Simulation summary

Task: estimate the r2SCAN result for ZnCrO4 in Cmcm.
Answer: shear modulus G 42.9 GPa, Young's modulus (Y) 109 GPa, Poisson's coefficient ν 0.27, crystal density 4.21 g/cm^3, bulk modulus (K) 74.2 GPa and universal anisotropy 0.39

Q: What does r2SCAN+rVV10 give for triclinic In3ZnAsSe4 in P1, no. 1?
A: The shear modulus G is 20.1 GPa, the Young's modulus (Y) is 51.2 GPa, the Poisson's coefficient ν is 0.27, the crystal density is 5.42 g/cm^3, the bulk modulus (K) is 37.2 GPa and the universal anisotropy is 1.1.

Q: What does r2SCAN give for triclinic PdSi3As2 in P1, no. 1?
A: The shear modulus G is 64.1 GPa, the Young's modulus (Y) is 159 GPa, the Poisson's coefficient ν is 0.24, the crystal density is 5.05 g/cm^3, the bulk modulus (K) is 102 GPa and the universal anisotropy is 0.98.

Q: What does r2SCAN give for YIn in Cmcm?
A: The shear modulus G is 33.6 GPa, the Young's modulus (Y) is 85.3 GPa, the Poisson's coefficient ν is 0.27, the crystal density is 5.97 g/cm^3, the bulk modulus (K) is 61.0 GPa and the universal anisotropy is 1.0.

Task: estimate the r2SCAN result for TiTa2Fe8Al in P3m1.
Answer: shear modulus G 94.0 GPa, Young's modulus (Y) 237 GPa, Poisson's coefficient ν 0.26, crystal density 9.32 g/cm^3, bulk modulus (K) 163 GPa and universal anisotropy 0.16

Task: estimate the r2SCAN+rVV10 result for monoclinic ordered Y3GeTe1.5S0.5 in C2/m, no. 12.
Answer: shear modulus G 46.2 GPa, Young's modulus (Y) 114 GPa, Poisson's coefficient ν 0.23, crystal density 5.72 g/cm^3, bulk modulus (K) 71.7 GPa and universal anisotropy 0.87

Task: estimate the r2SCAN result for monoclinic Ta2TiS4 in C2/m, no. 12.
Answer: shear modulus G 64.0 GPa, Young's modulus (Y) 161 GPa, Poisson's coefficient ν 0.26, crystal density 7.30 g/cm^3, bulk modulus (K) 110 GPa and universal anisotropy 0.40

Q: What does r2SCAN give for NbCoP in Pnma?
A: The shear modulus G is 131 GPa, the Young's modulus (Y) is 333 GPa, the Poisson's coefficient ν is 0.28, the crystal density is 7.99 g/cm^3, the bulk modulus (K) is 247 GPa and the universal anisotropy is 0.13.

Task: estimate the r2SCAN result for SrIr3Zn2 in P6/mmm.
Answer: shear modulus G 39.1 GPa, Young's modulus (Y) 109 GPa, Poisson's coefficient ν 0.39, crystal density 12.6 g/cm^3, bulk modulus (K) 160 GPa and universal anisotropy 3.5

Task: estimate the r2SCAN result for ScPdAu in I4mm.
Answer: shear modulus G 43.2 GPa, Young's modulus (Y) 117 GPa, Poisson's coefficient ν 0.35, crystal density 11 g/cm^3, bulk modulus (K) 132 GPa and universal anisotropy 1.5

Q: What does r2SCAN give for Ca2Ga2GeO7 in P21?
A: The shear modulus G is 34.5 GPa, the Young's modulus (Y) is 92.3 GPa, the Poisson's coefficient ν is 0.34, the crystal density is 4.16 g/cm^3, the bulk modulus (K) is 93.6 GPa and the universal anisotropy is 2.1.

Task: estimate the r2SCAN result for triclinic CrAg2F8 in P-1, no. 2.
Answer: shear modulus G 18.8 GPa, Young's modulus (Y) 51.4 GPa, Poisson's coefficient ν 0.37, crystal density 4.99 g/cm^3, bulk modulus (K) 60.5 GPa and universal anisotropy 6.2

Q: What does r2SCAN give for orthorhombic MoNb2Ti3B4 in Amm2, no. 38?
A: The shear modulus G is 168 GPa, the Young's modulus (Y) is 404 GPa, the Poisson's coefficient ν is 0.20, the crystal density is 6.57 g/cm^3, the bulk modulus (K) is 227 GPa and the universal anisotropy is 0.06.

Measurements on Bi4GeTe7 (P-3m1) find a density of 7.61 g/cm³ (hexagonal).
Task: estimate the r2SCAN+rVV10 result for trigonal Bi4GeTe7 in P-3m1, no. 164.
Answer: shear modulus G 20.6 GPa, Young's modulus (Y) 50.8 GPa, Poisson's coefficient ν 0.23, crystal density 7.44 g/cm^3, bulk modulus (K) 30.1 GPa and universal anisotropy 1.5

Task: estimate the r2SCAN result for tetragonal InPd2Gd2 in P4/mbm, no. 127.
Answer: shear modulus G 34.4 GPa, Young's modulus (Y) 91.4 GPa, Poisson's coefficient ν 0.33, crystal density 9.50 g/cm^3, bulk modulus (K) 89.3 GPa and universal anisotropy 0.33

Task: estimate the r2SCAN result for tetragonal AgMgY2 in P4/mmm, no. 123.
Answer: shear modulus G 25.4 GPa, Young's modulus (Y) 65.8 GPa, Poisson's coefficient ν 0.29, crystal density 5.02 g/cm^3, bulk modulus (K) 51.8 GPa and universal anisotropy 0.97